DFT results

We ran ωB97X-D3(BJ) on gaseous BBr3(NHMe2) (name: tribromo(dimethylamine)boron) and found that its length of the shortest bond between central B and ligand Br is 1.986 Å, its longest B(center)–Br(ligand) distance is 1.997 Å, its internuclear separation R(B–N) is 1.620 Å, its minimum Br-B-Br angle is 109 °, its largest Br–B–Br bond angle is 112 ° and its minimum bond angle θ(Br–B–N) is 107 °.